Simulation summary

Q: What does LDA give for rs-AlN with 8.33 cation% Sc (stress-free, Al₄₄Sc₄N₄₈ SQS supercell, one configuration)?
A: The a lattice parameter is 4.055 Å.

Q: What does r2SCAN+rVV10 give for layered hexagonal (held flat) AlN with Mg on 25% of the cation sites and Mo on 8.33% of the cation sites (stress-free, one quasi-random Al32Mg12Mo4N48 cell) (remark: not checked against measurements)?
A: The a lattice parameter is 3.382 Å and the c is 4.223 Å.

Task: estimate the r²SCAN result for wurtzite AlN with 4.17% of the anions replaced by P (supercell of Al₄₈P₂N₄₆, σij = 0 for all components) (remark: not checked against measurements).
Answer: a lattice parameter 3.139 Å and c 5.025 Å

Task: estimate the GGA-PBEsol result for Li2IrIn (F-43m).
Answer: unit-cell parameter a 6.2321 Å

Q: What does r²SCAN give for eta-TiNi₃?
A: The unit-cell parameter a is 5.052 Å and the lattice constant c is 8.238 Å.
As measured, it has a = 5.09, c = 8.29 Å (DO24).

Task: estimate the r²SCAN result for polar orthorhombic (Pca21) HfO₂ with Ce on 6.25% of the cation sites ((001) growth plane, +3% biaxial strain, disorder represented by a single quasi-random Hf₃₀Ce₂O₆₄ supercell) (remark: not checked against measurements).
Answer: a lattice parameter 5.426 Å, unit-cell parameter b 5.210 Å and c 5.016 Å

Task: estimate the GGA-PBEsol result for polar orthorhombic (Pca21) Hf₀.₅Zr₀.₅O₂ with Al on 12.5% of the cation sites and Ta on 12.5% of the cation sites (stress-free, Hf₁₂Zr₁₂Al₄Ta₄O₆₄ SQS supercell, one configuration) (remark: not checked against measurements).
Answer: a lattice parameter 5.270 Å, unit-cell parameter b 4.955 Å and c 5.017 Å

Q: What does LDA give for polar orthorhombic (Pca21) ZrO2 with La on 6.25% of the cation sites and compensating vacancies on 1.56% of the O sites ((111) film at -1% biaxial strain, one quasi-random Zr30La2O63 cell) (remark: not checked against measurements)?
A: The a lattice parameter is 5.213 Å, the unit-cell parameter b is 5.024 Å and the c is 5.069 Å.

Task: estimate the GGA-PBEsol result for TiO₂ anatase ((001) film strained 50% of the way to the lattice of SrRuO3, space group I41/amd, the ideal anatase cell's axes a ≤ b) (remark: not checked against measurements).
Answer: unit cell parameter a 3.835 Å, b lattice parameter 3.835 Å, lattice constant c 9.321 Å and cell volume divided by the number of formula units 34.27 Å^3

Q: What does GGA-PBEsol give for polar orthorhombic (Pca21) ZrO2 with Y on 6.25% of the cation sites and Ta on 6.25% of the cation sites ((001) film at 0% biaxial strain, one quasi-random Zr28Y2Ta2O64 cell) (remark: not checked against measurements)?
A: The a lattice parameter is 5.260 Å, the unit-cell parameter b is 5.059 Å and the c is 5.079 Å.

Task: estimate the r2SCAN+rVV10 result for polar orthorhombic (Pca21) ZrO₂ with Ti on 6.25% of the cation sites ((001) growth plane, 0% biaxial strain, disorder represented by a single quasi-random Zr₃₀Ti₂O₆₄ supercell) (remark: not checked against measurements).
Answer: a lattice parameter 5.264 Å, unit-cell parameter b 5.040 Å and c 5.069 Å

Q: What does r²SCAN give for zinc blende AlN co-doped with 8.33% Ca and 4.17% V on the cation sites (stress-free, Al₄₂Ca₄V₂N₄₈ SQS supercell, one configuration) (remark: not checked against measurements)?
A: The a lattice parameter is 4.446 Å.

Q: What does GGA-PBEsol give for wurtzite GaN containing 33.3 at.% erbium relative to total cations (stress-free, Ga₃₂Er₁₆N₄₈ SQS supercell, one configuration) (remark: not checked against measurements)?
A: The a lattice parameter is 3.384 Å and the c is 5.289 Å.

Q: What does LDA give for rock salt AlN with Er on 16.7% of the cation sites (stress-free, one quasi-random Al40Er8N48 cell) (remark: not checked against measurements)?
A: The a lattice parameter is 4.186 Å.

Q: What does GGA-PBEsol give for polar orthorhombic (space group No. 29) Hf₀.₅Zr₀.₅O₂ co-substituted with La (6.25% of cation sites) and Ti (3.12% of cation sites) plus compensating O-site vacancies (1.56% of O sites) (stress-free, Zr₁₅Hf₁₄La₂TiO₆₃ SQS supercell, one configuration) (remark: not checked against measurements)?
A: The a lattice parameter is 5.260 Å, the unit-cell parameter b is 5.057 Å and the c is 5.095 Å.

Q: What does r²SCAN give for polar orthorhombic (Pca21) ZrO₂ with Ca on 6.25% of the cation sites and W on 6.25% of the cation sites (stress-free, Zr₂₈Ca₂W₂O₆₄ SQS supercell, one configuration) (remark: not checked against measurements)?
A: The a lattice parameter is 5.290 Å, the unit-cell parameter b is 5.079 Å and the c is 5.107 Å.

Q: What does r2SCAN+rVV10 give for AlN, layered hexagonal, buckling suppressed by constraint, B dopant on 4.17% of cation sites (epitaxially strained to the (0001) plane of the wurtzite phase at +3% biaxial strain, single Al₄₆B₂N₄₈ SQS) (remark: not checked against measurements)?
A: The a lattice parameter is 3.175 Å and the c is 4.308 Å.

Task: estimate the r²SCAN result for ZnO, layered hexagonal, buckling suppressed by constraint, Sr dopant on 16.7% of cation sites (stress-free, Zn₄₀Sr₈O₄₈ SQS supercell, one configuration) (remark: not checked against measurements).
Answer: a lattice parameter 3.527 Å and c 4.694 Å

Task: estimate the LDA result for rock salt GaN with Be on 2.08% of the cation sites and O on 2.08% of the anion sites (stress-free, one quasi-random Ga47BeN47O cell) (remark: not checked against measurements).
Answer: a lattice parameter 4.180 Å

Task: estimate the GGA-PBEsol result for wurtzite-structure AlN containing 4.17 at.% boron and 4.17 at.% yttrium relative to total cations (stress-free, Al₄₄B₂Y₂N₄₈ SQS supercell, one configuration) (remark: not checked against measurements).
Answer: a lattice parameter 3.119 Å and c 4.982 Å

Q: What does GGA-PBEsol give for RP Sr₂TiO₄ ((001) film clamped to the lattice of SrMoO3, space group Fmm2, the ideal Ruddlesden-Popper cell's axes a ≤ b) (remark: not checked against measurements; its symmetry isn't settled)?
A: The unit cell parameter a is 3.951 Å, the b lattice parameter is 3.951 Å, the lattice constant c is 12.331 Å, the cell volume divided by the number of formula units is 96.25 Å^3 and the mean bridging-anion bond angle between neighbouring octahedra is 178.3 deg.

Task: estimate the r²SCAN result for YCu₄Al₈ (I4/mmm).
Answer: unit-cell parameter a 8.742 Å and lattice constant c 5.095 Å
In the lab, it shows a = 8.72, c = 5.16 Å (CeMn4Al8 type).

Task: estimate the optB88-vdW result for BN (P6₃/mmc) (layered hexagonal structure).
Answer: unit-cell parameter a 2.511 Å and lattice constant c 6.591 Å

Task: estimate the LDA result for Gd-doped polar orthorhombic Hf₀.₅Zr₀.₅O₂ (Pca2₁) with Gd on 6.25% of cation sites and charge-compensating vacancies on 1.56% of O sites ((001) growth plane, -2% biaxial strain, disorder represented by a single quasi-random Hf₁₅Zr₁₅Gd₂O₆₃ supercell) (remark: not checked against measurements).
Answer: a lattice parameter 5.109 Å, unit-cell parameter b 4.915 Å and c 5.120 Å

Q: What does r²SCAN give for w-AlN:(Be,O) with Be substituting 4.17% of cations and O substituting 4.17% of anions (stress-free, Al₄₆Be₂N₄₆O₂ SQS supercell, one configuration) (remark: not checked against measurements)?
A: The a lattice parameter is 3.101 Å and the c is 4.956 Å.

Task: estimate the r2SCAN+rVV10 result for a coherent, periodic (001) multilayer of perovskite-phase SrTiO₃ and LaAlO₃ (alternating layers 3 and 1 cation planes thick, unstressed, P4bm structure, pseudocubic setting with a ≤ b) (remark: not checked against measurements).
Answer: unit cell parameter a 3.859 Å, b lattice parameter 3.859 Å, lattice constant c 3.891 Å, cell volume divided by the number of formula units 57.95 Å^3 and mean bridging-anion bond angle between neighbouring octahedra 172.1 deg

Task: estimate the LDA result for layered hexagonal phase of AlN with zirconium on 12.5% of the cation sites and a compensating cation-vacancy concentration of 4.17% of those sites, constrained to stay flat (stress-free, Al₄₀Zr₆N₄₈ SQS supercell, one configuration) (remark: not checked against measurements).
Answer: a lattice parameter 3.336 Å and c 4.205 Å

Task: estimate the GGA-PBEsol result for ScRu3C (Pm-3m).
Answer: unit-cell parameter a 4.0324 Å
As measured, ScRu3C (Pm-3m) has a = 4.031 Å (filled Cu3Au type, slightly carbon-deficient ScRu3C1-x, in equilibrium with Ru and C).

Task: estimate the GGA-PBEsol result for MgIn₃ (Pm3̄m).
Answer: unit-cell parameter a 4.573 Å
Experimentally, it has a = 4.6 Å (L1_2 (AuCu3 type)).

Task: estimate the GGA-PBEsol result for the perovskite polymorph of SrHfO₃ (film orientation: (001), biaxial strain: -2%, SG: P21/m, axes: pseudocubic, a ≤ b) (remark: not checked against measurements).
Answer: unit cell parameter a 3.990 Å, b lattice parameter 3.990 Å, lattice constant c 4.133 Å, cell volume divided by the number of formula units 65.80 Å^3, mean bridging-anion bond angle between neighbouring octahedra 155.5 deg and maximum deviation of the cell angles from 90° 0.2 deg

Q: What does r²SCAN give for Mg-doped polar orthorhombic ZrO₂ (Pca2₁) with Mg on 3.12% of cation sites and charge-compensating vacancies on 1.56% of O sites ((111) growth plane, -3% biaxial strain, disorder represented by a single quasi-random Zr₃₁MgO₆₃ supercell) (remark: not checked against measurements)?
A: The a lattice parameter is 5.209 Å, the unit-cell parameter b is 5.029 Å and the c is 5.062 Å.

Q: What does r2SCAN+rVV10 give for rock salt Al0.75Sc0.25N with P on 8.33% of the anion sites (stress-free, Al₃₆Sc₁₂P₄N₄₄ SQS supercell, one configuration) (remark: not checked against measurements)?
A: The a lattice parameter is 4.296 Å.